Calculated properties

When the junction between Ge and CdS, strained to MgS0.6875Se0.3125 (110) is calculated with HSE06 with spin–orbit coupling (remark: this method failed a lab check: barrier for electrons), the E_c(CdS) - E_c(Ge) is -0.243 eV. In the lab, the interface of Ge with CdS shows a conduction band offset of 0 eV (in size, amorphous Ge on cleaved CdS, photoemission). When Ba3Ir on a HfO2 substrate is calculated with r²SCAN (remark: a learned potential made the glass; this method failed a lab check: effective work function on HfO₂), the effective gate work function φ_m,eff is 3.21 eV. When Au(111)/zircon-type ZrSiO4(100) is calculated with r2SCAN+rVV10, the interfacial distance is 2.30 Å. We ran r²SCAN on Mg2ZnO3 (P-3m1, trigonal) and found that its theoretical energy band gap is 3.91 eV. When I4_1/a BaMoO4(101) on R-3m GeSb2Te4(0001) is calculated with r2SCAN+rVV10, the ideal work of separation (W_sep) is 0.279 J/m^2, the shortest interatomic distance across the interface is 3.22 Å and the interface dipole potential step ΔV is -0.392 eV. We ran r2SCAN+rVV10 with HSE06 band edges on P2_1/m Zn3Mo2O9(001)/I4_1/a CaMoO4(001) and found that its E_v(Zn3Mo2O9) - E_v(CaMoO4) is 1.11 eV and its E_c(Zn3Mo2O9) - E_c(CaMoO4) is 0.695 eV. We ran r2SCAN+DMFT at 600 K with a fixed double counting on Co6GaGe (P4/mmm, tetragonal) (double counting: fixed, kelvin: 600) and found that its relative DMFT spectral weight of the magnetic ions at the poorer gap edge (taken as 0 for no gap or a gap set by a wide band) is 0.00 %. We ran r2SCAN+rVV10 on P63/mmc Hf(0001) on P63/mmc LaSeF(0001) (remark: this method failed a lab check: work of separation) and found that its ideal work of separation (W_sep) is 1.87 J/m^2. When Pm-3m RbGeI3(100) on C2/m Ga2O3(100) is calculated with r2SCAN+rVV10, the ideal work of separation (W_sep) is 0.227 J/m^2, the shortest interatomic distance across the interface is 2.89 Å and the interface dipole potential step ΔV is 0.00953 eV. We ran r2SCAN+rVV10 on P4/mbm V3B2(110) on P6_3/mmc Ru(0001) and found that its ideal work of separation (W_sep) is 5.93 J/m^2, its shortest interatomic distance across the interface is 2.26 Å and its ΔΦ (V3B2 relative to Ru) is -0.207 eV. When P-31m InSiTe3(0001) on Imma MgB7(001) is calculated with r2SCAN+rVV10, the ideal work of separation (W_sep) is 1.02 J/m^2, the shortest interatomic distance across the interface is 1.95 Å and the interface dipole potential step ΔV is 0.320 eV. We ran r2SCAN+rVV10 on Pnma Ir3Si4(100) on Pnma SrHfO3(010) and found that its shortest interatomic distance across the interface is 1.71 Å and its interface dipole potential step ΔV is 2.17 eV.